Simulation summary

With PBEsol + defect scattering theory, we obtain for the Ni_Si defect in cubic cobalt disilicide (space group Fm-3m) (remark: not checked against measurements) a specific residual resistivity (dilute limit) of 24.6 μΩ cm per at.%.
Calculations on Zr-doped Σ9 (221)[1-10] symmetric tilt grain boundary in bcc Mo (X_Mo substitutional at the GB, distance to GB plane 1.1 Å, one X atom per 0.89 nm²) with r²SCAN (remark: this method missed its lab check) yield a ΔE_seg (bulk Mo substitutional reference, negative = exothermic segregation) of -0.58 eV.
Calculations on Ru single atom on defective free-standing graphene with one C vacancy with r2SCAN+rVV10 (remark: this method missed its lab check) yield a depth of the deepest binding site below the free-atom energy (positive if bound) of 8.54 eV, an E_TS (through-sheet penetration, free atom = 0) of -4.51 eV, a ΔE at the most stable site vs. bulk Ru of -1.87 eV, a saddle-point energy for Ru permeation through the sheet, relative to bulk Ru of 2.16 eV, a ΔE_min (ref. adatom on pristine sheet) of -7.10 eV and a ΔE_TS for passing through the sheet (ref. adatom on pristine sheet) of -3.07 eV.
Calculations on the gas-phase ion-pair formation e⁻ + GeCl(NMe2)2 → GeCl(NMe2)⁺ + NMe2⁻ + e⁻ with B2GP-PLYP-D3(BJ)//ωB97X-D3(BJ) (remark: not checked against measurements) yield a 0 K thermochemical threshold energy of 8.90 eV.
With DD-RSH-CAM, we obtain for the H_i defect in tetragonal zirconium orthosilicate (space group I4_1/amd) a closest hydrogen–oxygen distance, charge state +1 of 0.97 Å and a closest hydrogen–silicon distance, charge state -1 of 1.62 Å.
Calculations on an O vacancy holding one H (charge -1; with two electrons trapped on metals) in amorphous In-Zn mixed oxide with a molar In-to-Zn ratio of 1:2 with r²SCAN (remark: not checked against measurements; a learned potential made the glass; without the cell's charged background, about 0.2 eV higher per unit of positive charge; with the core hole its sign may differ; most sites may ionize in a larger cell; most sites are probably less stable than at charge +1) yield a defect-induced change in the average initial-state 1s binding energy of the same oxygen atoms within 4 Å of the defect (mean across 4 sites) of -0.01 eV, a lowest of 4 per-site averages of the initial-state O 1s XPS binding energy shift for oxygen within 4 Å of the defect, with respect to the same atoms in its absence of -0.11 eV and an initial-state O 1s core-electron binding energy shift (ΔCEBE) from the same atoms in the defect-free host, averaged over O within 4 Å of the defect, maximum of 4 sites sampled of 0.07 eV.
With LAK ΔSCF on r2SCAN geometries, we obtain for an In atom (with a share of the trapped electrons; neighbours O at 2.17, 2.18, 2.23, 2.27 and 2.60 Å; nearest metal Ga at 2.61 Å; 3.3 Å from the defect) at interstitial H (charge -1; as a hydroxyl; nearest metals Ga at 2.3 Å, In at 2.6 Å, In at 2.7 Å, Ga at 2.7 Å and In at 2.9 Å) in amorphous In-Ga-Zn oxide (In:Ga:Zn = 2:2:1) (remark: not checked against measurements; a learned potential made the glass; the structure isn't a minimum in HSE06; metals trap two of the electrons, and in HSE06 such forms are almost never as stable as charge +1; without the cell's charged background, about 0.2 eV higher per unit of positive charge) a XPS chemical shift ΔE_b of the In 3d level relative to its mean in the defect-free film of -0.47 eV.
Calculations on HfCl4 on the AlN(0001) surface with 3/4 ML NH2 and 1/4 ML NH3 on the top Al atoms (undissociated, 1.00 molecules/nm²) with r2SCAN+rVV10 (remark: the slab has an unscreened polarization field) yield a q_ads (Bader, net) of -0.23 e and an adsorption-induced vacuum level shift of 2.81 eV.
Calculations on the reaction Zr-O + NH3 → Zr-NH2 + H-O of one molecule with one Zr-O bond in ZrO2 in the amorphous state (at the bond site of the lowest-energy saddle point identified) with PBE0-D3(BJ) on r2SCAN+rVV10 geometries (remark: barely checked against measurements; a learned potential made the glass; probably about 0.2 eV too low, to judge by coupled cluster on molecules; the search is unsure in glasses with a metal; the molecule may have easier ways to react; the attacked bond doesn't fully break; includes the molecule's move from another atom, where it may react more easily) yield a barrier to reaction from the molecule's energetically most favourable state beside the bond of 0.64 eV.
With transition-state theory on rev-vdW-DF2//r2SCAN+rVV10, we obtain for the reaction [C6H5N]H* + CoCp2 → [C6H5N]Co(C5H5)* + CpH (CoCp2 = bis(cyclopentadienyl)cobalt) at a full inhibitor layer of aniline (bound by aniline → C6H6N* + ½ H2; 2.0 per nm²) on bare Co(0001) surface (A = 1.47 nm², P = 10 Pa) (remark: not checked against measurements; a spectator ligand has slipped on or left its metal; its electronic state is in doubt; with estimated vibrations) a log10[k(250 °C)/s⁻¹] for the adsorbed precursor state reacting of -5.0.
With r2SCAN on HSE06 geometries, we obtain for the V_Ga defect in monoclinic gallia (charge -2, spin 1/2, on the Ga site with 4 O at a mean 1.84 Å, about Cs symmetry, nucleus: Ga with 6 O at 1.87 to 2.21 Å, part of the defect, 6.55 Å from the atom with the most spin) (remark: the state is in doubt) a ⁶⁹Ga quadrupole coupling constant of -36.7 MHz and a N↑ − N↓ in the atom's Voronoi cell of 0.000 electrons.
With transition-state theory on rev-vdW-DF2//r2SCAN+rVV10, we obtain for the reaction HfCl4 → HfCl3* + Cl* at a full inhibitor layer of butanethiol (bound by BuSH → C4H9S* + ½ H2; 5.4 per nm²), less one molecule per cell, on bare Pt(111) surface (A = 1.67 nm², P = 10 Pa) (remark: not checked against measurements; from a constrained structure, not a true saddle; the inhibitors move aside, over an unknown barrier; the top may be a constrained point on the way into the layer; with estimated vibrations) a base-10 logarithm of the reverse rate coefficient in s⁻¹ at 250 °C of 10.6 and a log10(r_fwd / s⁻¹) per site at 250 °C, reverse reaction neglected of 3.2.